Computed values

We ran r2SCAN on Li2ThP2 (P-3m1) and found that its nearest-neighbour bond length d(Li–P) is 2.59 Å and its nearest-neighbour bond length d(Th–P) is 2.91 Å.

When hexagonal WFeN2 (P63/mmc, no. 194) is calculated with r2SCAN, the per-atom electron population of the occupied Fe(3d) states is 6.3, the occupied Fe 3d band center relative to the Fermi level is -3.47 eV, the per-atom electron population of the occupied W(5d) states is 4.0, the occupied W 5d band center relative to the Fermi level is -4.64 eV, the per-atom electron population of the occupied N(2p) states is 4.2 and the occupied N 2p band center relative to the Fermi level is -5.42 eV.

When tetragonal AlAu5Mg (P4/mmm, no. 123) is calculated with r2SCAN, the ε_1 at 633 nm is -20 and the ε_2 at 633 nm is 10.

We ran r2SCAN on tetragonal Pd5Rh4Fe4 (I4/m, no. 87) and found that its average Fe Bader charge is 0.74 e, its average Rh Bader charge is -0.29 e and its average Pd Bader charge is -0.36 e.

We ran r2SCAN on tetragonal Ir5Ru4Nb4 (I4/m, no. 87) and found that its intraband plasma frequency is 3.39 eV, its square root of the mean-square Fermi velocity is 3.49 ×10⁵ m/s, its bulk resistivity × electron mean free path is 16.3 ×10⁻¹⁶ Ω m², its min. plasma freq. is 2.91 eV, its largest principal value of ω_p is 4.19 eV and its resistivity–mean free path product along the best axis is 10.7 ×10⁻¹⁶ Ω m².

When triclinic Sn2Ga4In3 (P-1, no. 2) is calculated with r2SCAN, the density of states at the Fermi energy is 0.38 per eV per atom.

We ran r2SCAN+U shifted to the HSE06 gap on monoclinic MoRb3F7 (Cm, no. 8) and found that its absorption threshold for vertical transitions at α = 1 μm⁻¹ is 6.76 eV, its calculated onset–gap separation (E_onset − E_gap) is 2.60 eV, its absorption threshold for vertical transitions at α = 10 μm⁻¹ is 7.61 eV, its direct-transition absorption coefficient α(589 nm) is 0.00 per μm and its photovoltaic efficiency limit of a 0.5 μm film from direct optical transitions is 0.0 %.

When orthorhombic Al2Cr (Cmcm, no. 63) is calculated with r2SCAN, the smallest aluminum–aluminum separation d_min is 2.60 Å and the nearest-neighbour bond length d(Cr–Al) is 2.61 Å.

When monoclinic Sr2NaIO6 (P21/c, no. 14) is calculated with r2SCAN, the mean Bader basin volume V_Bader of Na is 7.3 Å^3, the mean Bader basin volume V_Bader of Sr is 16.8 Å^3, the mean Bader basin volume V_Bader of I is 8.2 Å^3 and the mean Bader basin volume V_Bader of O is 14.5 Å^3.

We ran r2SCAN+rVV10 on FrAuBr2Cl (I4/mmm) and found that its volume is 33 Å³/atom.

We ran r2SCAN+U on monoclinic CrMgF5 (C2/c, no. 15) and found that its formation energy from the elements is -3.3 eV atom⁻¹.

We ran r2SCAN on monoclinic Zn2Sr5 (C2/c, no. 15) and found that its volume dependence of the magnetic moment, ∂ln m/∂ln V is -1.17 and its bulk modulus under hydrostatic loading is 16.5 GPa.

We ran r2SCAN on trigonal Pd2AcBaP2 (P-3m1, no. 164) and found that its calculated E_gap with SO coupling is 0.00 eV.

When orthorhombic AuPt4 (Immm, no. 71) is calculated with r2SCAN, the average Pt Bader charge is -0.01 e and the average Au Bader charge is 0.04 e.

When tetragonal Pd2SrSi2 (P4/nmm, no. 129) is calculated with r2SCAN (remark: metallic, and in good metals electrons carry most of the heat), the B/G is 2.32, the P-wave velocity V_P is 4.97 km s⁻¹, the transverse speed of sound is 2.60 km s⁻¹, the mean sound velocity v_m is 2.91 km s⁻¹, the Θ_D is 327 K and the minimum lattice thermal conductivity κ_min is 0.81 W/m·K.

When orthorhombic Ag4Sr3Ba3 (Amm2, no. 38) is calculated with r2SCAN, the abs. cross section per particle volume (small sphere in water, 400–700 nm) is 40 μm²/μm³ and the abs. cross section per particle volume (small sphere in water, 700–1350 nm) is 6.7 μm²/μm³.

We ran r2SCAN on tetragonal Au4Cu2Y (I4/mmm, no. 139) and found that its per-atom electron population of the occupied Y(4d) states is 2.1, its occupied Y 4d band center relative to the Fermi level is -3.33 eV, its per-atom electron population of the occupied Cu(3d) states is 9.8, its occupied Cu 3d band center relative to the Fermi level is -2.33 eV, its per-atom electron population of the occupied Au(5d) states is 9.7 and its occupied Au 5d band center relative to the Fermi level is -4.84 eV.

When hexagonal AlCoZr (P-62m, no. 189) is calculated with r2SCAN, the interband part of Im ε(ω) at a photon energy of 3 eV is 19 and the interband part of Im ε(ω) at a photon energy of 5 eV is 7.7.

We ran r2SCAN+U on monoclinic NpO5S (C2/c, no. 15) and found that its calculated minimum direct band gap is 2.32 eV and its calculated E_gap with SO coupling is 2.12 eV.

We ran r2SCAN on tetragonal Zn3AuBa (I4mm, no. 107) and found that its mean Bader basin volume V_Bader of Ba is 26.1 Å^3, its mean Bader basin volume V_Bader of Au is 28.4 Å^3 and its mean Bader basin volume V_Bader of Zn is 18.8 Å^3.

When orthorhombic CdAuEu (Pnma, no. 62) is calculated with r2SCAN, the intraband plasma frequency is 2.47 eV, the square root of the mean-square Fermi velocity is 2.84 ×10⁵ m/s, the bulk resistivity × electron mean free path is 25.5 ×10⁻¹⁶ Ω m², the min. plasma freq. is 2.16 eV, the largest principal value of ω_p is 2.74 eV and the resistivity–mean free path product along the best axis is 22.7 ×10⁻¹⁶ Ω m².

We ran r2SCAN on cubic Ga8SbAs7 (F-43m, no. 216) and found that its mean Bader basin volume V_Bader of Ga is 17.2 Å^3, its mean Bader basin volume V_Bader of Sb is 33.5 Å^3 and its mean Bader basin volume V_Bader of As is 29.2 Å^3.

We ran r2SCAN on orthorhombic AgBa4 (Fdd2, no. 43) and found that its Ba 5d partial density of states at the Fermi level per eV per Ba atom is 0.77 and its Ag 4d partial density of states at the Fermi level per eV per Ag atom is 0.025.

When trigonal SnSr2Se3 (P-3m1, no. 164) is calculated with r2SCAN+rVV10, the electron effective mass m_n* (density of states) is 0.34 m₀, the effective density of states in the conduction band at 300 K is 4.9e+18 cm^-3, the energy offset of the second conduction band from the first is 1.18 eV, the hole mass is 0.86 m₀, the hole density-of-states effective mass is 0.88 m₀ and the effective density of states in the valence band at 300 K is 2.1e+19 cm^-3.